DFT results

## bare silicon (001) wafer surface, 2×1 reconstructed, reaction SiH3Cl(g) → SiH2Cl* + H* (dissociative adsorption) at the two atoms of one dimer (bare Si and bare Si), 2.36 nm² cell
rev-vdW-DF2//r2SCAN+rVV10 results
remark: not checked against measurements
adsorption energy prior to reaction, negative for binding: -0.42 eV
reaction energy relative to the separated reactants: -2.14 eV

## alpha-cristobalite SiO2 (101) surface, single silanol coverage 4.9 /nm², reaction O-SiMe2(NMe2)* + H2O2 → O-SiMe2(OOH)* + HNMe2 (co-reactant's ligand exchange; following O-H* + SiMe2(NMe2)2 → O-SiMe2(NMe2)* + HNMe2; the grafted Si is bonded to one O of the surface), 1.63 nm² cell
RPBE//r2SCAN+rVV10 results
remark: not checked against measurements
adsorption energy prior to reaction, negative for binding: -0.27 eV
reaction energy after desorption of the gaseous product, relative to the separated reactants: -0.57 eV
reaction energy from separated reactants to separated products, best site found: -0.64 eV
reaction energy excluding product desorption (separated reactants to adsorbed products): -0.96 eV
energy cost of desorbing the gaseous product from the surface: 0.40 eV

## Si0.5Ge0.5(001) 2×1 surface with spectator H adatoms away from the reaction site, its in-plane lattice fixed to that of Si (−2.0% strain), reaction SiH2Cl2(g) → SiH2Cl* + Cl* (dissociative adsorption; SiH2Cl goes to the Ge atom and Cl to the Si atom) at the two atoms of one dimer (bare Si and bare Ge), 2.36 nm² cell
rev-vdW-DF2//r2SCAN+rVV10 results
remark: not checked against measurements; one random arrangement of the alloy
adsorption energy prior to reaction, negative for binding: -0.37 eV
reaction energy relative to the separated reactants: -1.79 eV

## clean monoclinic HfO2(-111) surface, etch step Cl2(g) → Cl (on 1 Hf and 1 O) + Cl (on 1 Hf) (Cl2 breaking its Cl-Cl bond), 1.31 nm² cell
rev-vdW-DF2//r2SCAN+rVV10 results
remark: not checked against measurements
pre-reaction adsorption energy, negative for a bound state: -0.66 eV
reaction energy from the separated reactants to the product: -0.68 eV

## (2×1) phase of H-covered Ge(001), reaction PH3(g) + H* → PH2* + H2(g) (exchange with a surface group; the two bonds swap partners) at a surface Ge atom, 2.56 nm² cell
ωB97M-V//r2SCAN+rVV10 results
remark: not checked against measurements
adsorption energy prior to reaction, negative for binding: -0.30 eV
reaction energy after desorption of the gaseous product, relative to the separated reactants: -0.25 eV
reaction energy excluding product desorption (separated reactants to adsorbed products): -0.29 eV
energy cost of desorbing the gaseous product from the surface: 0.04 eV

## hydroxylated alpha-Al2O3 (0001) surface with 15.3 bridging OH groups per square nanometre, reaction O-H* + AlCl3 → O-AlCl2* + HCl (first ligand exchange), 1.37 nm² cell
HSE06-D3(BJ)//r2SCAN+rVV10 results
remark: not checked against measurements
adsorption energy prior to reaction, negative for binding: -3.19 eV
reaction energy after desorption of the gaseous product, relative to the separated reactants: -1.80 eV
reaction energy from separated reactants to separated products, best site found: -2.03 eV
reaction energy excluding product desorption (separated reactants to adsorbed products): -2.39 eV
energy cost of desorbing the gaseous product from the surface: 0.59 eV